r2SCAN+U gives NaCuMnGeO4 in P2/c a crystal density of 5.16 g/cm^3 and a formation energy with respect to competing phases of 54 meV per atom.
r2SCAN gives LiMg₂CoFeS₅ in #156 a mean atomic volume of 18.1 A^3/atom.
r2SCAN predicts that CaCuNiTe₃ in #156 has a mean atomic volume of 25.8 A^3/atom.
HSE06 gives ordered Mg₀.₅Cd₀.₅Te₀.₅Se₀.₅ in #160 a calculated energy gap of 1.83 eV.
r2SCAN+rVV10 gives MgAlPO in #36 a formation energy per atom of -1.76 eV atom⁻¹.
BEEF-vdW predicts that Ta₂RhZn in #129 (compare: mixture) has an energy of formation ΔEf at the BEEF-vdW level of -0.330 eV atom⁻¹, a formation energy uncertainty from the BEEF-vdW ensemble of 0.020 eV atom⁻¹, a spread in the energy relative to the mixture of competing phases of 38 meV per atom and a fraction of ensemble samples in which its formation from the competing phases is energetically favourable of 63 %.
r2SCAN predicts that VPdGe₂ in #11 has a formation energy per atom of -0.25 eV atom⁻¹.
r2SCAN gives ScPtZn₂ in #225 a magnetization M of 0.00 μB per atom.
r2SCAN predicts that ZnNbF₆ in #14 (remark: the magnetic order is undecided) has a magnetization M of 0.12 μB per atom.
r2SCAN gives LuGaO in P21/c a mean atomic volume of 16.1 A^3/atom.
HSE06 gives ordered Hg₀.₅Cd₀.₅Te₀.₅Se₀.₅ in #160 a calculated energy gap of 0.40 eV.
r2SCAN+rVV10 predicts that Mg₂Ti₂Se₅ in #139 has a maximum atomic magnetic moment μ_max of 0.75 μ_B, a Js of 0.00 T, an absolute spin polarisation at the Fermi level of 0.00 % and a magnetic energy difference ΔE = E_other − EFM (lowest-energy other order) of -10 meV per magnetic atom.